First-principles data

revTPSS predicts that CrTiCN in Cm, #8 (+2.4% biaxial strain in the (001) plane) has a calculated Eg of 0.0 eV.

r²SCAN+D3(BJ) predicts that diamond (C) (-1.5% uniaxial strain along [110]) has a calculated Eg of 4.3 eV. Experimentally, unstrained C (diamond, Fd-3m) has a band gap of 5.5 eV (298 K).

DFT-r2SCAN predicts that MgMn4O8 in R-3m, #166 (no spin) has a calculated Eg of 0.0 eV.

optB88-vdW gives Sb2Sr2CdFe2O8 in I4/mmm a calculated Eg of 0.0 eV.

DFT-PBEsol predicts that Cd2PI in R3m, #160 (+1% uniaxial strain along [1-100]) has a calculated Eg of 0.0 eV.

DFT (LDA) gives GeSiS4 in I-4 a calculated Eg of 2.2 eV.

GW (G0W0 from PBE) predicts that Sn3S2Se4 in R3, #146 (at 1 GPa) has a calculated Eg of 0.9 eV.

DFT-HSE06 gives KRbAl2Ge2O8 in P3, #143 (+3% biaxial strain in the (0001) plane) a calculated Eg of 5.1 eV.